First-principles data

amorphous indium-zinc oxide (5:1 In:Zn), O atom (bonded to 3 In; to 3 In and 1 Zn without the defect; 2.67 Å from the defect) at interstitial H (charge -1; as H on metal; nearest metals In at 1.9 Å, In at 2.0 Å, In at 2.7 Å, In at 2.9 Å and In at 3.4 Å); DFT (r2SCAN) (remark: not checked against measurements; a learned potential made the glass; usually not the lowest form at this charge; includes a lasting rearrangement of the glass; without the cell's charged background, about 0.2 eV higher per unit of positive charge; with the core hole its sign may differ); initial-state O 1s binding-energy shift (relative to its element's mean in the defect-free film) -0.02 eV; initial-state O 1s binding-energy shift (relative to the same atom without the defect) 0.04 eV
amorphous InGaZnO4 cooled from the melt at 270 K/ps, O atom (bonded to 3 In and 1 Zn; 3.01 Å from the defect) at an O vacancy holding two H (charge +2; as one H on metal and a hydroxyl; the missing O was bonded to 2 In, 1 Ga and 1 Zn; nearest metals Ga at 1.7 Å, Zn at 2.2 Å, In at 2.3 Å, In at 2.3 Å and In at 3.7 Å); DFT (r2SCAN) (remark: not checked against measurements; a learned potential made the glass; without the cell's charged background, about 0.2 eV higher per unit of positive charge; with the core hole its sign may differ); initial-state O 1s binding-energy shift (relative to its element's mean in the defect-free film) -0.04 eV; initial-state O 1s binding-energy shift (relative to the same atom without the defect) 0.34 eV
amorphous Ga2O3, O atom (bonded to 3 Ga; 2.86 Å from the defect) at interstitial H (charge -1; as H on metal; nearest metals Ga at 1.6 Å, Ga at 2.4 Å, Ga at 2.6 Å, Ga at 2.9 Å and Ga at 2.9 Å); DFT (r2SCAN) (remark: not checked against measurements; a learned potential made the glass; the structure isn't a minimum in HSE06; usually not the lowest form at this charge; without the cell's charged background, about 0.2 eV higher per unit of positive charge; with the core hole its sign may differ); initial-state O 1s binding-energy shift (relative to its element's mean in the defect-free film) -0.58 eV; initial-state O 1s binding-energy shift (relative to the same atom without the defect) 0.00 eV
amorphous phase of In-Ga-Zn-O with 2:1:1 cation stoichiometry, interstitial H (charge -1; with two electrons trapped on metals); DFT (r2SCAN) (remark: not checked against measurements; a learned potential made the glass; without the cell's charged background, about 0.2 eV higher per unit of positive charge; with the core hole its sign may differ; most sites may ionize in a larger cell; some sites aren't minima in HSE06; most sites include a lasting rearrangement of the glass; most sites are probably less stable than at charge +1); initial-state O 1s binding-energy shift (averaged over the O other than a hydroxyl's within 4 Å of the defect, relative to the same atoms without it, mean over 27 sites) -0.07 eV; initial-state O 1s binding-energy shift (averaged over the O other than a hydroxyl's within 4 Å of the defect, relative to the same atoms without it, lowest of 27 sites) -0.29 eV; initial-state O 1s binding-energy shift (averaged over the O other than a hydroxyl's within 4 Å of the defect, relative to the same atoms without it, highest of 27 sites) 0.24 eV
amorphous indium-gallium oxide (1:1 In:Ga), O atom (bonded to 3 Ga; 3.23 Å from the defect) at an O vacancy holding one H (charge +1; as H on metal; the missing O was bonded to 2 In and 2 Ga; nearest metals In at 2.2 Å, Ga at 2.4 Å, Ga at 2.4 Å, In at 2.8 Å and Ga at 3.4 Å); DFT (r2SCAN) (remark: not checked against measurements; a learned potential made the glass; without the cell's charged background, about 0.2 eV higher per unit of positive charge; with the core hole its sign may differ); initial-state O 1s binding-energy shift (relative to its element's mean in the defect-free film) 0.34 eV; initial-state O 1s binding-energy shift (relative to the same atom without the defect) -0.14 eV
amorphous indium-zinc oxide (1:1 In:Zn), O atom (bonded to 2 In and 2 Zn; 3.94 Å from the defect) at interstitial H (charge -1; as H on metal; nearest metals In at 1.8 Å, Zn at 2.3 Å, Zn at 2.6 Å, Zn at 2.7 Å and In at 3.2 Å); DFT (r2SCAN) (remark: not checked against measurements; a learned potential made the glass; usually not the lowest form at this charge; without the cell's charged background, about 0.2 eV higher per unit of positive charge; with the core hole its sign may differ); initial-state O 1s binding-energy shift (relative to its element's mean in the defect-free film) -0.41 eV; initial-state O 1s binding-energy shift (relative to the same atom without the defect) -0.15 eV
amorphous phase of In-Ga-Zn-O with 1:3:2 cation stoichiometry, O atom (neighbours Zn at 1.93 Å (which has 4 O), Ga at 2.03 Å (5 O), In at 2.16 Å (6 O); 3.89 Å from the defect) at an O vacancy holding one H (charge -1; as H on metal; the missing O was bonded to 1 In, 1 Ga and 1 Zn; nearest metals Zn at 1.8 Å, In at 2.3 Å, Ga at 2.8 Å, Zn at 3.2 Å and Ga at 3.5 Å); DFT (r2SCAN) (remark: not checked against measurements; a learned potential made the glass; metals trap two of the electrons, and in HSE06 such forms are almost never as stable as charge +1; includes a lasting rearrangement of the glass; without the cell's charged background, about 0.2 eV higher per unit of positive charge; with the core hole its sign may differ); initial-state O 1s binding-energy shift (relative to its element's mean in the defect-free film) -0.24 eV; initial-state O 1s binding-energy shift (relative to the same atom without the defect) -0.71 eV
amorphous indium-gallium oxide (1:2 In:Ga), O atom (bonded to 1 In and 2 Ga; 2.79 Å from the defect) at interstitial H (charge -1; as a hydroxyl; nearest metals Ga at 2.5 Å, In at 2.6 Å, Ga at 2.7 Å, In at 2.7 Å and In at 3.5 Å); DFT (r2SCAN) (remark: not checked against measurements; a learned potential made the glass; metals trap two of the electrons, and in HSE06 such forms are almost never as stable as charge +1; includes a lasting rearrangement of the glass; without the cell's charged background, about 0.2 eV higher per unit of positive charge; with the core hole its sign may differ); initial-state O 1s binding-energy shift (relative to its element's mean in the defect-free film) -0.41 eV; initial-state O 1s binding-energy shift (relative to the same atom without the defect) 0.48 eV
amorphous phase of In-Ga-Zn-O with 2:1:3 cation stoichiometry, O atom (bonded to 2 In and 1 Zn; 3.54 Å from the defect) at an O vacancy (charge 0; the missing O was bonded to 1 In, 2 Ga and 1 Zn; nearest metals Ga at 1.5 Å, In at 1.9 Å, Zn at 2.0 Å, Ga at 2.4 Å and In at 3.2 Å); DFT (r2SCAN) (remark: not checked against measurements; a learned potential made the glass; with the core hole its sign may differ); initial-state O 1s binding-energy shift (relative to its element's mean in the defect-free film) -0.18 eV; initial-state O 1s binding-energy shift (relative to the same atom without the defect) -0.02 eV
amorphous In-Ga-Zn oxide (In:Ga:Zn = 5:1:3), O atom (bonded to 2 In and 2 Zn; 3.30 Å from the defect) at an O vacancy holding one H (charge +1; as H on metal; the missing O was bonded to 2 In, 1 Ga and 1 Zn; nearest metals Ga at 2.0 Å, In at 2.3 Å, In at 2.5 Å, Zn at 2.5 Å and In at 3.4 Å); DFT (r2SCAN) (remark: not checked against measurements; a learned potential made the glass; without the cell's charged background, about 0.2 eV higher per unit of positive charge; with the core hole its sign may differ); initial-state O 1s binding-energy shift (relative to its element's mean in the defect-free film) -0.49 eV; initial-state O 1s binding-energy shift (relative to the same atom without the defect) -0.09 eV
amorphous In-Ga-Zn oxide (In:Ga:Zn = 4:2:3), O atom (neighbours Zn at 2.06 Å (which has 4 O), In at 2.14 Å (6 O), In at 2.15 Å (6 O), In at 2.20 Å (5 O)), defect-free, quenched sample 1; DFT (r2SCAN) (remark: not checked against measurements; a learned potential made the glass); initial-state O 1s binding-energy shift (relative to its element's mean in the defect-free film) 0.20 eV
amorphous phase of In-Ga-Zn-O with 5:1:6 cation stoichiometry, O atom (bonded to 3 In; 3.38 Å from the defect) at interstitial H (charge +1; as a hydroxyl; nearest metals Zn at 2.4 Å, Zn at 2.6 Å, In at 2.7 Å, In at 2.9 Å and Zn at 3.0 Å); DFT (r2SCAN) (remark: not checked against measurements; a learned potential made the glass; without the cell's charged background, about 0.2 eV higher per unit of positive charge; with the core hole its sign may differ); initial-state O 1s binding-energy shift (relative to its element's mean in the defect-free film) -0.17 eV; initial-state O 1s binding-energy shift (relative to the same atom without the defect) 0.06 eV
amorphous gallium-zinc oxide (5:1 Ga:Zn), O atom (bonded to 3 Ga; 2.56 Å from the defect) at an O vacancy holding two H (charge 0; as two H on metals; the missing O was bonded to 2 Ga and 2 Zn; nearest metals Zn at 1.8 Å, Ga at 2.0 Å, Ga at 2.1 Å, Zn at 2.3 Å and Ga at 3.3 Å); DFT (r2SCAN) (remark: not checked against measurements; a learned potential made the glass; with the core hole its sign may differ); initial-state O 1s binding-energy shift (relative to its element's mean in the defect-free film) 0.13 eV; initial-state O 1s binding-energy shift (relative to the same atom without the defect) 0.13 eV
amorphous In-Ga-Zn oxide (In:Ga:Zn = 2:2:1), O atom (bonded to 2 In and 1 Ga; 3.27 Å from the defect) at interstitial H (charge +1; as a hydroxyl; nearest metals In at 2.4 Å, In at 2.6 Å, Ga at 2.7 Å, In at 3.1 Å and In at 3.3 Å); DFT (r2SCAN) (remark: not checked against measurements; a learned potential made the glass; includes a lasting rearrangement of the glass; without the cell's charged background, about 0.2 eV higher per unit of positive charge; with the core hole its sign may differ); initial-state O 1s binding-energy shift (relative to its element's mean in the defect-free film) 0.41 eV; initial-state O 1s binding-energy shift (relative to the same atom without the defect) 0.10 eV
amorphous gallium-zinc oxide (2:1 Ga:Zn), O atom (of a hydroxyl; neighbours Ga at 1.94 Å (which has 5 O), Ga at 2.01 Å (5 O); H at 0.983 Å; 0.98 Å from the defect) at interstitial H (charge +1; as a hydroxyl; nearest metals Ga at 2.4 Å, Ga at 2.5 Å, Zn at 2.8 Å, Zn at 2.9 Å and Zn at 3.3 Å); DFT (r2SCAN) (remark: not checked against measurements; a learned potential made the glass; includes a lasting rearrangement of the glass; without the cell's charged background, about 0.2 eV higher per unit of positive charge; with the core hole its sign may differ); initial-state O 1s binding-energy shift (relative to its element's mean in the defect-free film) 0.58 eV; initial-state O 1s binding-energy shift (relative to the same atom without the defect) 1.08 eV
amorphous In2O3, O atom (of a hydroxyl; neighbours In at 2.22 Å (which has 4 O), In at 2.28 Å (5 O), In at 2.47 Å (6 O); H at 0.980 Å; 0.98 Å from the defect) at an O vacancy holding two H (charge +2; as one H on metal and a hydroxyl; the missing O was bonded to 4 In; nearest metals In at 2.0 Å, In at 2.1 Å, In at 2.7 Å, In at 2.8 Å and In at 3.8 Å); DFT (r2SCAN) (remark: not checked against measurements; a learned potential made the glass; without the cell's charged background, about 0.2 eV higher per unit of positive charge; with the core hole its sign may differ); initial-state O 1s binding-energy shift (relative to its element's mean in the defect-free film) 1.15 eV; initial-state O 1s binding-energy shift (relative to the same atom without the defect) 1.64 eV
amorphous phase of In-Ga-Zn-O with 1:1:2 cation stoichiometry, O atom (bonded to 1 Ga and 3 Zn; 3.65 Å from the defect) at an O vacancy holding two H (charge +2; as one H on metal and a hydroxyl; the missing O was bonded to 2 In and 2 Zn; nearest metals In at 2.0 Å, Zn at 2.5 Å, In at 2.8 Å, Zn at 3.1 Å and Zn at 3.5 Å); DFT (r2SCAN) (remark: not checked against measurements; a learned potential made the glass; without the cell's charged background, about 0.2 eV higher per unit of positive charge; with the core hole its sign may differ); initial-state O 1s binding-energy shift (relative to its element's mean in the defect-free film) 0.34 eV; initial-state O 1s binding-energy shift (relative to the same atom without the defect) 0.12 eV
amorphous In-Ga-Zn oxide (In:Ga:Zn = 3:1:1), O atom (bonded to 3 In and 1 Zn; 2.97 Å from the defect) at an O vacancy holding one H (charge -1; as H on metal; the missing O was bonded to 2 In and 2 Zn; nearest metals Ga at 1.6 Å, In at 1.6 Å, Zn at 2.1 Å, Ga at 3.2 Å and Zn at 3.4 Å); DFT (r2SCAN) (remark: not checked against measurements; a learned potential made the glass; it may ionize in a larger cell; metals trap two of the electrons, and in HSE06 such forms are almost never as stable as charge +1; without the cell's charged background, about 0.2 eV higher per unit of positive charge; with the core hole its sign may differ); initial-state O 1s binding-energy shift (relative to its element's mean in the defect-free film) -0.15 eV; initial-state O 1s binding-energy shift (relative to the same atom without the defect) -0.27 eV
amorphous phase of In-Ga-Zn-O with 1:1:4 cation stoichiometry, O atom (bonded to 2 In and 2 Zn; 3.57 Å from the defect) at interstitial H (charge +1; as a hydroxyl; nearest metals Zn at 2.5 Å, Zn at 2.5 Å, In at 2.6 Å, Zn at 2.7 Å and In at 2.7 Å); DFT (r2SCAN) (remark: not checked against measurements; a learned potential made the glass; includes a lasting rearrangement of the glass; without the cell's charged background, about 0.2 eV higher per unit of positive charge; with the core hole its sign may differ); initial-state O 1s binding-energy shift (relative to its element's mean in the defect-free film) 0.01 eV; initial-state O 1s binding-energy shift (relative to the same atom without the defect) 0.04 eV
amorphous phase of In-Ga-Zn-O with 4:1:1 cation stoichiometry, O atom (bonded to 3 In and 1 Zn; 3.34 Å from the defect) at an O vacancy holding one H (charge +1; as H on metal; the missing O was bonded to 3 In and 1 Ga; nearest metals In at 2.2 Å, In at 2.3 Å, Zn at 2.8 Å, In at 2.8 Å and Ga at 3.3 Å); DFT (r2SCAN) (remark: not checked against measurements; a learned potential made the glass; without the cell's charged background, about 0.2 eV higher per unit of positive charge; with the core hole its sign may differ); initial-state O 1s binding-energy shift (relative to its element's mean in the defect-free film) -0.07 eV; initial-state O 1s binding-energy shift (relative to the same atom without the defect) 0.03 eV
amorphous phase of In-Ga-Zn-O with 1:2:1 cation stoichiometry, O atom (bonded to 2 Ga and 1 Zn; 3.06 Å from the defect) at interstitial H (charge +1; as a hydroxyl; nearest metals Ga at 2.5 Å, In at 2.7 Å, Zn at 2.7 Å, In at 2.9 Å and Ga at 2.9 Å); DFT (r2SCAN) (remark: not checked against measurements; a learned potential made the glass; without the cell's charged background, about 0.2 eV higher per unit of positive charge; with the core hole its sign may differ); initial-state O 1s binding-energy shift (relative to its element's mean in the defect-free film) -0.16 eV; initial-state O 1s binding-energy shift (relative to the same atom without the defect) -0.12 eV
amorphous indium-zinc oxide (1:5 In:Zn), O atom (bonded to 4 Zn; 2.38 Å from the defect) at interstitial H (charge -1; as H on metal; nearest metals Zn at 1.6 Å, Zn at 1.7 Å, Zn at 2.7 Å, Zn at 2.7 Å and Zn at 2.8 Å); DFT (r2SCAN) (remark: not checked against measurements; a learned potential made the glass; usually not the lowest form at this charge; without the cell's charged background, about 0.2 eV higher per unit of positive charge; with the core hole its sign may differ); initial-state O 1s binding-energy shift (relative to its element's mean in the defect-free film) 0.10 eV; initial-state O 1s binding-energy shift (relative to the same atom without the defect) -0.28 eV
amorphous In-Zn oxide (In:Zn = 2:1), O atom (bonded to 2 In and 1 Zn; to 3 In and 1 Zn without the defect; 3.19 Å from the defect) at an O vacancy (charge 0; the missing O was bonded to 3 In and 1 Zn; nearest metals In at 1.7 Å, Zn at 1.8 Å, In at 2.2 Å, In at 3.0 Å and In at 3.3 Å); DFT (r2SCAN) (remark: not checked against measurements; a learned potential made the glass; it may ionize in a larger cell; with the core hole its sign may differ); initial-state O 1s binding-energy shift (relative to its element's mean in the defect-free film) -0.23 eV; initial-state O 1s binding-energy shift (relative to the same atom without the defect) 0.01 eV
amorphous phase of In-Ga-Zn-O with 10:1:1 cation stoichiometry, O atom (bonded to 4 In; 3.48 Å from the defect) at interstitial H (charge -1; as a hydroxyl; nearest metals In at 2.6 Å, In at 2.6 Å, In at 2.6 Å, In at 2.7 Å and In at 3.4 Å); DFT (r2SCAN) (remark: not checked against measurements; a learned potential made the glass; it may ionize in a larger cell; metals trap two of the electrons, and in HSE06 such forms are almost never as stable as charge +1; without the cell's charged background, about 0.2 eV higher per unit of positive charge; with the core hole its sign may differ); initial-state O 1s binding-energy shift (relative to its element's mean in the defect-free film) -0.29 eV; initial-state O 1s binding-energy shift (relative to the same atom without the defect) -0.06 eV
amorphous indium-gallium oxide (3:1 In:Ga), O atom (bonded to 3 In and 1 Ga; 3.06 Å from the defect) at an O vacancy (charge 0; the missing O was bonded to 3 In; nearest metals In at 1.8 Å, In at 2.2 Å, In at 2.3 Å, In at 2.8 Å and Ga at 3.8 Å); DFT (r2SCAN) (remark: not checked against measurements; a learned potential made the glass; with the core hole its sign may differ); initial-state O 1s binding-energy shift (relative to its element's mean in the defect-free film) 0.29 eV; initial-state O 1s binding-energy shift (relative to the same atom without the defect) 0.13 eV
amorphous gallium-zinc oxide (1:1 Ga:Zn), O atom (bonded to 1 Ga and 3 Zn; 3.55 Å from the defect) at an O vacancy (charge 0; the missing O was bonded to 1 Ga and 3 Zn; nearest metals Zn at 1.5 Å, Ga at 1.7 Å, Zn at 1.8 Å, Zn at 2.5 Å and Ga at 3.3 Å); DFT (r2SCAN) (remark: not checked against measurements; a learned potential made the glass; with the core hole its sign may differ); initial-state O 1s binding-energy shift (relative to its element's mean in the defect-free film) 0.34 eV; initial-state O 1s binding-energy shift (relative to the same atom without the defect) -0.12 eV
amorphous indium-zinc oxide (1:2 In:Zn), O atom (neighbours Zn at 2.02 Å (which has 5 O), Zn at 2.13 Å (5 O), In at 2.17 Å (5 O), In at 2.19 Å (5 O); 2.45 Å from the defect) at an O vacancy (charge 0; the missing O was bonded to 2 In and 3 Zn; nearest metals Zn at 2.0 Å, In at 2.0 Å, Zn at 2.1 Å, In at 2.2 Å and Zn at 2.5 Å); DFT (r2SCAN) (remark: not checked against measurements; a learned potential made the glass; it may ionize in a larger cell; with the core hole its sign may differ); initial-state O 1s binding-energy shift (relative to its element's mean in the defect-free film) 0.04 eV; initial-state O 1s binding-energy shift (relative to the same atom without the defect) 0.31 eV
amorphous phase of In-Ga-Zn-O with 1:3:6 cation stoichiometry, O atom (bonded to 1 Ga and 3 Zn; 3.16 Å from the defect) at an O vacancy holding one H (charge +1; as H on metal; the missing O was bonded to 1 Ga and 3 Zn; nearest metals Zn at 1.8 Å, Zn at 1.9 Å, Zn at 2.3 Å, Ga at 2.8 Å and Zn at 3.3 Å); DFT (r2SCAN) (remark: not checked against measurements; a learned potential made the glass; without the cell's charged background, about 0.2 eV higher per unit of positive charge; with the core hole its sign may differ); initial-state O 1s binding-energy shift (relative to its element's mean in the defect-free film) 0.47 eV; initial-state O 1s binding-energy shift (relative to the same atom without the defect) -0.08 eV
amorphous indium-zinc oxide (1:3 In:Zn), O atom (neighbours In at 2.08 Å (which has 5 O), Zn at 2.12 Å (5 O), Zn at 2.15 Å (4 O), In at 2.21 Å (5 O); 2.87 Å from the defect) at an O vacancy (charge +2; the missing O was bonded to 2 In and 2 Zn; nearest metals In at 1.6 Å, Zn at 2.8 Å, In at 2.8 Å, Zn at 3.2 Å and Zn at 3.2 Å); DFT (r2SCAN) (remark: not checked against measurements; a learned potential made the glass; includes a lasting rearrangement of the glass; without the cell's charged background, about 0.2 eV higher per unit of positive charge; with the core hole its sign may differ); initial-state O 1s binding-energy shift (relative to its element's mean in the defect-free film) 0.42 eV; initial-state O 1s binding-energy shift (relative to the same atom without the defect) 0.47 eV